crystal	case	functional	remark	soft-mode frequency along the a axis [cm-1]	ω_soft (E ∥ b) [cm-1]	soft TO mode frequency for E ∥ c [cm-1]	ratio of the soft-mode dielectric strength to the ionic permittivity along a	soft-mode share of the b-axis lattice permittivity	Δε_soft/ε_ion along c
anatase TiO2	(100) film at -3% biaxial strain, space group Imma, the ideal anatase cell's axes	DFT-LDA	the same calculation in r2SCAN+rVV10 missed its lab check; its symmetry isn't settled; r2SCAN+rVV10 missed a lab check of how strain shifts anatase's soft mode	159	293	385	0.90	0.54	0.98
perovskite CaTiO3 with 1 Sn for Ti in 8 formula units	stress-free, space group P1, pseudocubic axes a ≤ b ≤ c	DFT (PBEsol)	the same calculation in r2SCAN+rVV10 missed its lab check; functionals disagree on how polar it is; the cell is polar, so this may be a frozen ferroelectric's response	74	83	74	0.24	0.21	0.24
anatase cell of 12 TiO2 units in which lead replaces 1 of the titanium atoms and 1 oxygen atom is missing	most favorable arrangement found, P1 symmetry, no external stress, a ≤ b in the ideal anatase frame	DFT (PBEsol)	the same calculation in r2SCAN+rVV10 missed its lab check; the anatase cell is partly reconstructed	251	254	335	0.12	0.21	0.09
TiO2:Si (rutile, 1 Si_Ti in 8 f.u.)	(110) layer, +2% equibiaxial strain, C2 space group, rutile aristotype axes a ≤ b	r2SCAN+rVV10	this method missed its lab check; functionals disagree on how polar it is; for one orientation of the dopants; the cell is polar, so this may be a frozen ferroelectric's response; r2SCAN+rVV10 missed a lab check of how strain shifts anatase's soft mode; undoped rutile TiO2 comes out much too soft	130	130	27	0.27	0.27	0.29
RP-structured Ba2HfO4	film orientation: (001), biaxial strain: -2%, space group: I4/mmm, axes: ideal Ruddlesden-Popper cell with a ≤ b	DFT (PBEsol)	the same calculation in r2SCAN+rVV10 missed its lab check; r2SCAN+rVV10 missed a lab check of how strain shifts anatase's soft mode	110	110	137	0.42	0.42	0.36
perovskite-type LaScO3	biaxially strained (001) film, ε = 0%, Pnma structure, pseudocubic axes apc ≤ bpc	r2SCAN+rVV10	this method missed its lab check; r2SCAN+rVV10 missed a lab check of how strain shifts anatase's soft mode	161	142	161	0.29	0.59	0.29
TiO2 (rutile)	(001) thin film with 50% of the strain needed to lattice-match RhO2, P42/mnm structure, referred to ideal rutile axes a ≤ b	r2SCAN+rVV10	this method missed its lab check; r2SCAN+rVV10 missed a lab check of how strain shifts anatase's soft mode; undoped rutile TiO2 comes out much too soft	135	135	128	0.97	0.97	1
perovskite CaTiO3	(001) film at +1% biaxial strain, space group P21, pseudocubic axes a ≤ b	DFT-LDA	the same calculation in r2SCAN+rVV10 missed its lab check; functionals disagree on how polar it is; the cell is polar, so this may be a frozen ferroelectric's response; its symmetry isn't settled; r2SCAN+rVV10 missed a lab check of how strain shifts anatase's soft mode	33	6	6	0.94	1	0.58
rutile TiO2 with 2 Al for Ti and 1 O vacancy in 8 formula units	lowest arrangement found, (101) film strained 50% of the way to the lattice of MoO2, space group P1, the ideal rutile cell's axes	r2SCAN+rVV10	this method missed its lab check; the cell is polar, so this may be a frozen ferroelectric's response; r2SCAN+rVV10 missed a lab check of how strain shifts anatase's soft mode; undoped rutile TiO2 comes out much too soft	247	252	131	0.11	0.11	0.60
perovskite-phase SrTiO3 with 1 nitrogen and 1 fluorine co-substituted for oxygen in every 8 formula units	most stable configuration found, fully relaxed, P1 symmetry, pseudocubic a ≤ b ≤ c	r2SCAN+rVV10	this method missed its lab check; functionals disagree on how polar it is; the cell is polar, so this may be a frozen ferroelectric's response; its symmetry isn't settled; omits the quantum motion that keeps real SrTiO3 non-polar	13	13	29	0.44	0.40	0.11
perovskite CaTiO3 with 1 Ca replaced by La and 1 Ti by Ga in a supercell of 8 formula units	one SQS realization, zero-stress geometry, s.g. P1, a ≤ b ≤ c in pseudocubic notation	r2SCAN+rVV10	this method missed its lab check; the cell is polar, so this may be a frozen ferroelectric's response	131	73	91	0.50	0.65	0.11
a (110) superlattice of rutile TiO2 and HfO2	1 and 1 cation planes in turn, stress-free, space group Pm, the ideal rutile cell's axes a ≤ b	DFT (PBEsol)	the same calculation in r2SCAN+rVV10 missed its lab check; the cell is polar, so this may be a frozen ferroelectric's response; undoped rutile TiO2 comes out much too soft	181	181	61	0.49	0.49	0.54
perovskite SrSnO3	(110) film at 0% biaxial strain, space group P-1, pseudocubic axes a ≤ b	DFT-LDA	the same calculation in r2SCAN+rVV10 missed its lab check; functionals give different space groups; r2SCAN+rVV10 missed a lab check of how strain shifts anatase's soft mode	123	158	158	0.10	0.10	0.12
rutile TiO2 with 2 Ti replaced by Al and 1 oxygen vacancy in a supercell of 8 formula units	lowest arrangement found, (101) film at 0% biaxial strain, space group Cm, the ideal rutile cell's axes	r2SCAN+rVV10	this method missed its lab check; r2SCAN+rVV10 missed a lab check of how strain shifts anatase's soft mode; undoped rutile TiO2 comes out much too soft	275	275	131	0.15	0.15	0.22
TiO2 (rutile)	(001) thin film with 50% of the strain needed to lattice-match RuO2, P42/mnm structure, referred to ideal rutile axes a ≤ b	r2SCAN+rVV10	this method missed its lab check; r2SCAN+rVV10 missed a lab check of how strain shifts anatase's soft mode; undoped rutile TiO2 comes out much too soft	136	136	129	0.97	0.97	1
Zr-doped BaTiO3 perovskite (2 Zr replacing Ti per 8 f.u.)	single SQS, zero stress, space group Cm, pseudocubic a ≤ b ≤ c	DFT (PBEsol)	the same calculation in r2SCAN+rVV10 missed its lab check; the cell is polar, so this may be a frozen ferroelectric's response	143	143	135	0.15	0.15	0.11
rutile (TiO2)_16 cell with Ga occupying 3 of the Ti sites and 1 of the interstitial sites	energetically most favorable arrangement found, stress-free (P1), referred to the ideal rutile cell with a ≤ b	DFT (PBEsol)	the same calculation in r2SCAN+rVV10 missed its lab check; the rutile cell can't hold a distortion that may lower it; undoped rutile TiO2 comes out much too soft	212	178	256	0.24	0.15	0.21